Simulation summary

Crystal, System, Method, Remark, Average H–Ni ICOHP of added H bonded to 3 Ni [eV], Average H–Ni ICOBI of added H atoms coordinated to 3 Ni
initially clean Ni(110) after adsorption of 11.8 H atoms per nm², "periodic surface cell, 0.68 nm² in area", r²SCAN+rVV10, from a provisional projection; its electronic state is in doubt, -1.57, 0.21